| formula | case | theory | remark | result |
|---|---|---|---|---|
| CH₂OH* on Ru(10-15) with C5H5 preadsorbed at 1.8 nm⁻² | A = 1.69 nm² | optB88-vdW//rev-vdW-DF2 | the same calculation in rev-vdW-DF2 missed its lab check on clean surfaces | formation energy (against CH4(g), H2O(g) and H2(g)) 0.73 eV |
| atomic H adsorbed on Si-terminated CoSi2(111) precovered with 3.4 (EtCp) per nm² | A = 1.49 nm² | rev-vdW-DF2 | this method missed its lab check on clean surfaces; the layer has a lower arrangement that the search missed | formation energy (against H2(g)) -0.51 eV |
| near-interfacial oxygen vacancy in the HfO₂/GaAs(110) system | 4.2 Å into the amorphous HfO2 from interface 1, the upper (110) face of GaAs against HfO2, at a site bonded to 4 Hf, Fermi level at the VBM of GaAs, against O2 molecules | r2SCAN meta-GGA | one site in one model; the defect moves or rebonds away from this site; a lower structure may be missing; not checked against measurements | formation energy (charge +2) 4.16 eV |
| oxygen interstitial near the heterointerface of an amorphous ZrO₂ film on amorphous Al₂O₃ | 0.2 Å into the amorphous Al2O3 from interface 2, bonded to 1 Al + 1 O + 2 Zr at charge 0, bonded to 1 Al + 2 Zr at charge -2, Fermi level at the VBM of amorphous ZrO2, against O2 molecules | HISS | one site in one model; not checked against measurements | formation energy (charge 0) 0.70 eV; formation energy (charge -1) 3.73 eV |
| CH₃O on I-precovered Mo(110) (6.2 I/nm²) | A = 1.12 nm² | optB88-vdW//rev-vdW-DF2 | the same calculation in rev-vdW-DF2 missed its lab check on clean surfaces | formation energy (against CH4(g), H2O(g) and H2(g)) -0.26 eV; change in adsorption energy from the clean surface (positive if weaker) 0.38 eV |
| Rh(CH2CHCHCH2)Cp adsorbed on Rh(111) precovered with 1.9 (Cp) per nm² | A = 1.57 nm² | rev-vdW-DF2 | this method missed its lab check on clean surfaces | formation energy (against Rh(CH2CHCHCH2)Cp(g)) -1.65 eV; change in adsorption energy from the clean surface (positive if weaker) 1.18 eV |
| self-trapped holes (a peroxide at charge +2) in amorphous In-Ga oxide (In:Ga = 1:5) | on atoms within a few Å of an O site at the top of the valence band, originally bonded to Ga at 1.77 Å, Ga at 1.78 Å, Fermi level at the conduction band minimum, against the perfect film | HISS | a learned potential made the glass; not checked against measurements, and a related check on crystals missed; one site in one model | formation energy (charge +2) 4.98 eV |
| Ni(CH2CHCH2)Cp adsorbed on Ni/Si-terminated NiSi(111) precovered with 7.8 Ni per nm² | 1.16 nm² cell | RPBE//rev-vdW-DF2 | the same calculation in rev-vdW-DF2 missed its lab check on clean surfaces | formation energy (against Ni(CH2CHCH2)Cp(g)) -1.53 eV |
| HfHCpCl2 adsorbed on Hf/N-terminated HfN(100) | - | r2SCAN+rVV10//rev-vdW-DF2 | the same calculation in rev-vdW-DF2 missed its lab check | formation energy (against Hf(s), CH4(g), HCl(g) and H2(g)) -1.82 eV |
| H interstitial near the interface of SiO₂ on the (0001) and (000-1) faces of 4H-SiC, model 3 | 3.1 Å into the amorphous SiO2 from interface 1, the Si face, (0001), of 4H-SiC against SiO2, bonded to 1 O at charge +1, bonded to 1 Si at charge -1, Fermi level at the VBM of 4H-SiC, against H2 molecules | HSE06 hybrid DFT | one site in one model; its rebonding leaves an atom further out short of a bond; the defect moves or rebonds away from this site; not checked against measurements | formation energy (charge 0) 1.62 eV |
| NH2 adsorbed on Si-terminated Mo5Si3(110) | - | r2SCAN+rVV10//rev-vdW-DF2 | the same calculation in rev-vdW-DF2 missed its lab check | formation energy (against NH3(g) and H2(g)) -1.29 eV |
| In-site As near the HfO₂/InAs(001) interface with indium-terminated InAs | 0.1 Å into the amorphous HfO2 from interface 2, the lower cation-terminated (001) face of InAs against HfO2, at a site bonded to 2 As + 3 O, Fermi level at the VBM of InAs, against grey As and tetragonal In | r2SCAN meta-GGA | one site in one model; includes a wider rearrangement of the stack; not checked against measurements | formation energy (charge 0) 0.73 eV |
| H at an interstitial site in amorphous In-Ge oxide (In:Ge = 5:1 at. ratio) | averaged across sites, E_F at the CBM, relative to half the H₂ energy | r2SCAN meta-GGA | a learned potential made the glass; not checked against measurements | formation energy (charge +1) -1.30 eV; formation energy (charge -1, counting only the hydride at -1) 1.56 eV |
| interstitial oxygen near the interfaces of a HfO₂/SiO₂ bilayer dielectric on Si(110) | 3.5 Å into the amorphous HfO2 from interface 3, the second interface of SiO2 with HfO2, bonded to 1 Hf + 1 Si at charge 0, bonded to 2 Hf + 1 Si at charge -2, Fermi level at the VBM of Si, against O2 molecules | HISS | one site in one model; the defect moves or rebonds away from this site; not checked against measurements | formation energy (charge 0) 0.52 eV |
| substitutional tin (Sn_Zn) near the interface in an amorphous Al₂O₃-on-InGaZn₄O₇ stack, both layers amorphous | 2.7 Å into the amorphous InGaZn4O7 from interface 2, at a site bonded to 4 O, Fermi level at the VBM of amorphous InGaZn4O7, against grey Sn and hcp Zn | HISS | one site in one model; not converged with the cell's size; a hybrid's energy for a metal is a doubtful reference; not checked against measurements | formation energy (charge 0) 1.47 eV |
| Ga-site vacancy close to the interface of SiO₂ on the polar Al₀.₂₅Ga₀.₇₅N faces | 5.8 Å into the Al0.25Ga0.75N from interface 1, the metal face, (0001), of Al0.25Ga0.75N against SiO2, at a site bonded to 4 N, Fermi level at the VBM of Al0.25Ga0.75N, against α-Ga | HISS | one site in one model; the defect moves or rebonds away from this site; a hybrid's energy for a metal is a doubtful reference; not checked against measurements | formation energy (charge +2) 5.99 eV |
| atomic H adsorbed on Si-terminated tetragonal MoSi2(112) precovered with 6.5 CH3 per nm² | 1.24 nm² cell | r2SCAN+rVV10//rev-vdW-DF2 | the same calculation in rev-vdW-DF2 missed its lab check on clean surfaces; the surface itself rearranges; an adsorbed state may be short-lived; the layer has a lower arrangement that the search missed; may include a further rebuilding of the surface | formation energy (against H2(g)) -0.47 eV; change in adsorption energy from the clean surface (positive if weaker) 0.15 eV |
| O vacancy with one H inside, in amorphous SnZnO (cation ratio Sn:Zn = 1:2) | averaged over sites, Fermi level at E_C, chemical potentials from ½O₂ and ½H₂ | HSE06 hybrid DFT | a learned potential made the glass; not checked against measurements; some of its traps are shallow in r2SCAN, and may ionise in a larger cell | formation energy (charge -1) 4.19 eV |
| O_i in a-In-Ga-Zn-O (In:Ga:Zn = 3:1:2) | at a site where it rests at charge 0 as a peroxide ion, with O bonded to Ga at 1.86 Å, In at 2.27 Å, and O bonded to Zn at 2.02 Å, In at 2.32 Å, Fermi level at the conduction band minimum, against ½O2 | DD-PBE0 | a learned potential made the glass; not checked against measurements, and a related check on crystals missed; a single hole may be bound too weakly; one site in one model | formation energy (charge -1) 0.31 eV |
| O vacancy near the interface of a Hf₀.₅Zr₀.₅O₂ and SiO₂ bilayer on Si(001), Hf₀.₅Zr₀.₅O₂ outermost | 2.1 Å into the amorphous SiO2 from interface 2, the first interface of SiO2 with Hf0.5Zr0.5O2, at a site bonded to 2 Si, Fermi level at the VBM of Si, against O2 molecules | HISS | one site in one model; includes a wider rearrangement of the stack; not converged with the cell's size; not checked against measurements | formation energy (charge +1) 5.88 eV |
| AlH(CH3) adsorbed on Al/Ru-terminated RuAl(110) | - | RPBE//rev-vdW-DF2 | the same calculation in rev-vdW-DF2 missed its lab check | formation energy (against Al(s) and CH4(g)) -1.24 eV |
| Ir(CH2CHCH) adsorbed on Si-terminated IrSi(011) (axes b < a < c) precovered with 2.5 Cl per nm² | 1.57 nm² cell | rev-vdW-DF2 | this method missed its lab check on clean surfaces | formation energy (against Ir(s), CH4(g) and H2(g)) 3.15 eV; change in adsorption energy from the clean surface (positive if weaker) -0.08 eV |
| hydrogen interstitial near the heterointerface of an amorphous La₂O₃ film on amorphous SiO₂ | depth of 4.0 Å in amorphous La₂O₃ from interface 1, 1 O neighbor(s) in charge state +2, 2 La neighbor(s) in charge state -1, E_F = E_VBM of a-La₂O₃, referenced to molecular H₂ | HSE06 hybrid DFT | one site in one model; not converged with the cell's size; its depth differs with its charge; not checked against measurements | formation energy (charge +2) -4.11 eV |
| Ni(CH3CH(CH2)CH3)Cl adsorbed on Al-terminated Ni2Al3(10-11) | - | RPBE//rev-vdW-DF2 | the same calculation in rev-vdW-DF2 missed its lab check | formation energy (against Ni(s), CH4(g), HCl(g) and H2(g)) 1.02 eV |